Relaxed structures from a DFT study of these cases:
- HfCl4 adsorbed on a full inhibitor layer of aniline (bound by aniline → C6H6N* + ½ H2; 3.4 per nm²) on bare WC(0001), ending in W
- the reaction HfCl4 → HfCl3* + Cl* at a full inhibitor layer of aniline (bound by aniline → C6H6N* + ½ H2; 3.4 per nm²) on bare WC(0001), ending in W
- the reaction [C6H5N]H* + HfCl4 → [C6H5N]HfCl3* + HCl at a full inhibitor layer of aniline (bound by aniline → C6H6N* + ½ H2; 3.4 per nm²) on bare WC(0001), ending in W
- HfCl4 adsorbed on a full inhibitor layer of aniline (bound by aniline → C6H6N* + ½ H2; 3.4 per nm²), less one molecule per cell, on bare WC(0001), ending in W
- the reaction HfCl4 → HfCl3* + Cl* at a full inhibitor layer of aniline (bound by aniline → C6H6N* + ½ H2; 3.4 per nm²), less one molecule per cell, on bare WC(0001), ending in W

They can include metastable forms and reference structures, such as a clean host or a free molecule. Learned potentials proposed many of the starting structures, and made any amorphous part.

A slab (C48Cl4H12HfN2W48), relaxed in r2SCAN+rVV10 with the first 36 atoms held:
115
Lattice="10.0706 0 0 -5.0353 8.7213 0 0 0 30" pbc="T T F"
W 0 0 6
W 5.035 0 6
W 2.518 1.454 6
W 7.553 1.454 6
W 0 2.907 6
W 5.035 2.907 6
W -2.518 4.361 6
W 2.518 4.361 6
W 0 5.814 6
W 5.035 5.814 6
W -2.518 7.268 6
W 2.518 7.268 6
C 1.679 0 7.416
C 6.714 0 7.416
C -0.839 1.454 7.416
C 4.196 1.454 7.416
C 1.679 2.907 7.416
C 6.714 2.907 7.416
C -0.839 4.361 7.416
C 4.196 4.361 7.416
C -3.357 5.814 7.416
C 1.679 5.814 7.416
C -0.839 7.268 7.416
C 4.196 7.268 7.416
W 0 0 8.833
W 5.035 0 8.833
W 2.518 1.454 8.833
W 7.553 1.454 8.833
W 0 2.907 8.833
W 5.035 2.907 8.833
W -2.518 4.361 8.833
W 2.518 4.361 8.833
W 0 5.814 8.833
W 5.035 5.814 8.833
W -2.518 7.268 8.833
W 2.518 7.268 8.833
C 9.233 1.445 10.248
C 4.196 1.456 10.25
C 1.683 2.907 10.248
C -0.843 4.364 10.249
C -0.841 7.27 10.249
C 6.714 2.913 10.251
C 4.199 4.365 10.253
C -3.359 5.817 10.257
C 1.683 5.82 10.253
C 4.194 7.268 10.261
C -3.36 8.72 10.254
C 1.679 8.714 10.255
W -0.003 2.896 11.645
W 2.523 1.446 11.663
W 7.556 1.452 11.656
W 5.033 2.913 11.664
W -2.523 4.375 11.677
W 2.524 4.365 11.658
W 0 5.82 11.659
W 5.034 5.817 11.681
W -2.517 7.268 11.674
W 2.52 7.267 11.691
W -0.004 8.719 11.659
W 5.029 8.719 11.682
C 9.235 1.435 13.115
C 4.2 1.458 13.11
C 1.698 2.893 13.06
C 6.719 2.93 13.08
C 4.175 4.33 13.091
C -0.866 4.361 13.069
C -3.333 5.831 13.139
C 1.679 5.827 13.124
C -0.837 7.272 13.096
C -3.377 8.708 13.118
C 1.671 8.696 13.093
C 4.181 7.279 13.154
W 2.514 1.452 14.432
W 7.484 1.463 14.413
W 0.049 2.943 14.41
W 5.009 0.018 14.479
W 5.049 2.943 14.525
W 2.525 4.34 14.48
W 0.002 5.785 14.462
W 5.048 5.776 14.456
W -2.51 7.315 14.494
W 5.046 8.676 14.528
W -2.487 4.364 14.553
W 2.504 7.276 14.63
C 6.662 0.228 15.934
C -0.704 4.294 15.968
C 6.71 2.678 16.19
C 1.458 2.952 16.252
C 7.483 1.411 16.419
C -0.042 2.988 16.441
H 1.91 2.014 16.639
H 7.27 3.548 16.595
C 2.217 4.163 16.628
C 1.454 5.358 16.603
C 0.017 5.464 16.555
C 5.359 0.184 16.669
C 5.305 2.676 16.721
N 2.177 6.563 16.804
Cl -2.25 7.647 16.959
Hf 5.842 6.34 17.14
Cl 4.968 8.665 17.123
C 4.87 1.412 17.226
H 3.106 4.11 17.237
H 0.068 8.016 17.233
H 8.052 1.294 17.329
H -0.472 2.484 17.294
H -0.483 6.124 17.255
H 1.63 7.243 17.318
H 5.066 3.51 17.374
H 3.018 6.39 17.356
N 3.993 1.417 18.238
Cl -2.8 4.909 18.495
H 3.583 0.568 18.586
H 3.676 2.293 18.621
Cl 4.224 5.842 18.911

A slab (C48Cl4H12HfN2W48), relaxed in r2SCAN+rVV10 with the first 36 atoms held:
115
Lattice="10.0706 0 0 -5.0353 8.7213 0 0 0 30" pbc="T T F"
W 0 0 6
W 5.035 0 6
W 2.518 1.454 6
W 7.553 1.454 6
W 0 2.907 6
W 5.035 2.907 6
W -2.518 4.361 6
W 2.518 4.361 6
W 0 5.814 6
W 5.035 5.814 6
W -2.518 7.268 6
W 2.518 7.268 6
C 1.679 0 7.416
C 6.714 0 7.416
C -0.839 1.454 7.416
C 4.196 1.454 7.416
C 1.679 2.907 7.416
C 6.714 2.907 7.416
C -0.839 4.361 7.416
C 4.196 4.361 7.416
C -3.357 5.814 7.416
C 1.679 5.814 7.416
C -0.839 7.268 7.416
C 4.196 7.268 7.416
W 0 0 8.833
W 5.035 0 8.833
W 2.518 1.454 8.833
W 7.553 1.454 8.833
W 0 2.907 8.833
W 5.035 2.907 8.833
W -2.518 4.361 8.833
W 2.518 4.361 8.833
W 0 5.814 8.833
W 5.035 5.814 8.833
W -2.518 7.268 8.833
W 2.518 7.268 8.833
C -0.834 1.449 10.247
C 4.195 1.456 10.249
C 6.711 2.913 10.249
C 1.682 2.91 10.254
C -0.838 4.364 10.255
C 4.197 4.368 10.257
C 1.682 5.819 10.26
C 6.711 5.812 10.258
C -0.84 7.266 10.252
C 4.194 7.264 10.261
C -3.358 8.72 10.259
C 1.677 8.716 10.253
W 7.553 1.454 11.643
W 2.521 1.455 11.667
W 0.004 2.903 11.655
W 5.032 2.916 11.659
W -2.518 4.363 11.67
W 2.522 4.374 11.668
W 0.005 5.817 11.671
W 5.031 5.812 11.683
W -2.517 7.259 11.671
W 2.517 7.267 11.687
W -0.005 8.718 11.658
W 5.029 8.717 11.673
C 1.661 0.008 13.122
C -0.834 1.453 13.09
C 4.2 1.459 13.098
C 1.692 2.916 13.084
C 6.704 2.916 13.07
C -0.828 4.365 13.097
C 4.203 4.368 13.124
C 1.672 5.838 13.143
C 6.716 5.782 13.129
C 4.183 7.247 13.145
C -0.835 7.259 13.099
C 1.668 8.702 13.079
W 2.54 1.458 14.439
W 7.512 1.455 14.407
W -2.501 7.22 14.433
W 5.009 0.035 14.482
W 0.039 2.911 14.465
W 5.041 2.918 14.502
W -2.452 4.332 14.486
W 2.517 4.359 14.491
W -0.021 5.824 14.541
W 5.051 5.805 14.518
W 4.982 8.715 14.461
W 2.532 7.3 14.614
C 6.627 0.207 15.936
C 6.724 2.611 16.21
C -0.629 4.317 16.24
Cl -3.389 8.62 16.251
C 7.489 1.338 16.434
C 1.503 3.033 16.392
C 1.604 5.452 16.512
C 0.033 3.026 16.568
H 7.282 3.476 16.603
C 2.31 4.221 16.643
C 5.294 0.17 16.659
C 5.307 2.656 16.689
C 0.146 5.554 16.653
H 2.008 2.148 16.777
N 2.388 6.617 16.789
Hf -2.166 5.768 17.139
Cl 5.38 5.865 17.145
C 4.822 1.413 17.192
H 3.278 6.376 17.218
H 8.135 1.217 17.294
H -0.409 2.35 17.287
H 5.076 3.512 17.314
H 3.191 4.174 17.27
H 0.021 8.017 17.253
H 1.905 7.296 17.366
H -0.1 6.043 17.626
N 3.898 1.454 18.157
H 3.535 0.601 18.566
H 3.657 2.338 18.571
Cl -2.284 4.08 18.857
Cl -1.897 7.32 19

A slab (C48Cl4H12HfN2W48), relaxed in r2SCAN+rVV10 with the first 36 atoms held:
115
Lattice="10.0706 0 0 -5.0353 8.7213 0 0 0 30" pbc="T T F"
W 0 0 6
W 5.035 0 6
W 2.518 1.454 6
W 7.553 1.454 6
W 0 2.907 6
W 5.035 2.907 6
W -2.518 4.361 6
W 2.518 4.361 6
W 0 5.814 6
W 5.035 5.814 6
W -2.518 7.268 6
W 2.518 7.268 6
C 1.679 0 7.416
C 6.714 0 7.416
C -0.839 1.454 7.416
C 4.196 1.454 7.416
C 1.679 2.907 7.416
C 6.714 2.907 7.416
C -0.839 4.361 7.416
C 4.196 4.361 7.416
C -3.357 5.814 7.416
C 1.679 5.814 7.416
C -0.839 7.268 7.416
C 4.196 7.268 7.416
W 0 0 8.833
W 5.035 0 8.833
W 2.518 1.454 8.833
W 7.553 1.454 8.833
W 0 2.907 8.833
W 5.035 2.907 8.833
W -2.518 4.361 8.833
W 2.518 4.361 8.833
W 0 5.814 8.833
W 5.035 5.814 8.833
W -2.518 7.268 8.833
W 2.518 7.268 8.833
C -0.833 1.448 10.249
C 1.675 8.717 10.248
C 1.678 0 10.261
C 4.194 1.459 10.251
C 1.683 2.909 10.255
C 6.71 2.913 10.251
C -0.84 4.363 10.254
C 4.198 4.366 10.259
C 1.681 5.816 10.252
C 6.711 5.813 10.26
C -0.843 7.265 10.252
C 4.199 7.263 10.258
W 7.553 1.454 11.642
W 2.522 1.458 11.673
W 0.005 2.906 11.657
W 5.032 2.915 11.667
W 2.525 4.371 11.668
W 7.549 4.363 11.673
W 0 5.818 11.664
W 5.037 5.811 11.685
W -2.52 7.261 11.676
W 2.518 7.258 11.669
W -0.009 8.719 11.653
W 5.034 8.719 11.676
C 1.663 0.015 13.134
C -0.832 1.461 13.101
C 4.196 1.46 13.109
C 1.699 2.925 13.092
C 6.704 2.915 13.085
C -0.829 4.369 13.091
C 4.204 4.364 13.137
C 1.669 5.822 13.112
C 6.717 5.784 13.141
C -0.839 7.264 13.1
C 4.206 7.253 13.126
C 1.654 8.698 13.06
W 7.518 1.415 14.392
W -2.506 7.224 14.445
W 5.02 0.017 14.479
W 2.54 1.478 14.452
W 5.048 2.896 14.526
W 0.043 2.958 14.458
W -2.452 4.329 14.497
W 2.528 4.407 14.509
W -0.008 5.83 14.521
W 5.022 5.804 14.535
W 2.501 7.276 14.488
W 4.971 8.714 14.477
C 6.718 0.004 16.003
C 6.817 2.486 16.235
C -0.67 4.361 16.211
C 1.481 3.106 16.336
Cl -3.407 8.632 16.25
C 7.564 1.177 16.428
C 0 3.06 16.54
C 5.335 0.097 16.648
H 7.413 3.311 16.638
H 1.995 2.22 16.716
C 5.401 2.584 16.705
C 2.236 4.316 16.748
C 0.101 5.567 16.71
H 8.287 1.076 17.227
C 4.873 1.346 17.169
C 1.452 5.411 17.181
Hf -2.367 5.684 17.178
Cl 5.231 5.879 17.184
H -0.042 7.965 17.213
H -0.404 2.424 17.318
H 3.169 4.158 17.277
H -0.381 6.334 17.349
H 5.194 3.426 17.358
N 1.97 6.305 18.038
N 3.914 1.395 18.101
H 1.538 7.212 18.122
H 2.97 6.291 18.177
H 3.519 0.549 18.49
H 3.668 2.281 18.508
Cl 7.719 4.015 18.889
Cl -2.047 7.289 18.969

A slab (C48H12N2W48), relaxed in r2SCAN+rVV10 with the first 36 atoms held:
110
Lattice="10.0706 0 0 -5.0353 8.7213 0 0 0 25" pbc="T T F"
W 0 0 6
W 5.035 0 6
W 2.518 1.454 6
W 7.553 1.454 6
W 0 2.907 6
W 5.035 2.907 6
W -2.518 4.361 6
W 2.518 4.361 6
W 0 5.814 6
W 5.035 5.814 6
W -2.518 7.268 6
W 2.518 7.268 6
C 1.679 0 7.416
C 6.714 0 7.416
C -0.839 1.454 7.416
C 4.196 1.454 7.416
C 1.679 2.907 7.416
C 6.714 2.907 7.416
C -0.839 4.361 7.416
C 4.196 4.361 7.416
C -3.357 5.814 7.416
C 1.679 5.814 7.416
C -0.839 7.268 7.416
C 4.196 7.268 7.416
W 0 0 8.833
W 5.035 0 8.833
W 2.518 1.454 8.833
W 7.553 1.454 8.833
W 0 2.907 8.833
W 5.035 2.907 8.833
W -2.518 4.361 8.833
W 2.518 4.361 8.833
W 0 5.814 8.833
W 5.035 5.814 8.833
W -2.518 7.268 8.833
W 2.518 7.268 8.833
C 9.231 1.448 10.247
C -0.841 7.266 10.248
C 1.678 0 10.252
C 4.197 1.459 10.253
C 1.685 2.908 10.251
C 6.711 2.913 10.255
C -0.843 4.365 10.25
C 4.199 4.36 10.256
C 1.682 5.816 10.251
C 6.713 5.813 10.254
C 4.197 7.265 10.254
C 1.678 8.718 10.251
W -0.002 2.903 11.648
W 10.067 0.001 11.671
W 2.524 1.453 11.668
W 7.551 1.455 11.66
W 5.035 2.913 11.681
W 2.525 4.366 11.668
W 7.546 4.367 11.68
W -0.001 5.817 11.665
W 5.038 5.811 11.674
W -2.517 7.266 11.669
W 2.519 7.258 11.675
W -0.006 8.719 11.657
C 4.196 1.456 13.121
C 9.218 1.45 13.104
C 1.699 2.912 13.073
C 6.716 2.921 13.111
C 4.197 4.347 13.123
C -0.86 4.37 13.082
C -3.35 5.812 13.115
C 1.673 5.816 13.12
C -0.84 7.26 13.093
C 4.202 7.271 13.111
C -3.367 8.719 13.105
C 1.667 8.701 13.077
W 7.492 1.416 14.438
W 0.047 2.944 14.405
W -2.538 7.271 14.445
W 2.511 1.45 14.455
W -2.482 4.374 14.548
W 2.541 4.382 14.52
W -0.009 5.8 14.498
W 5.047 5.825 14.46
W 2.506 7.277 14.507
W -0.038 8.716 14.471
W 5.04 8.693 14.462
W 5.064 2.914 14.556
C -0.728 4.255 16.009
C 1.651 8.692 16.023
C 1.45 2.984 16.225
C 6.761 2.462 16.405
C -0.047 2.936 16.433
C 7.501 1.164 16.485
H 1.937 2.036 16.563
C 5.308 0.006 16.653
C 2.151 4.214 16.713
C -0.058 5.419 16.693
C 5.318 2.5 16.784
H 7.319 3.32 16.799
C 4.771 1.227 17.142
C 1.303 5.292 17.125
H -0.12 7.833 17.12
H 8.262 1.008 17.24
H -0.452 2.37 17.264
H 3.054 4.079 17.302
H -0.692 6.068 17.288
H 5.023 3.332 17.421
N 3.736 1.175 18.021
N 1.836 6.198 17.986
H 2.845 6.237 17.988
H 1.423 7.12 17.985
H 3.182 0.334 18.055
H 3.249 2.03 18.235
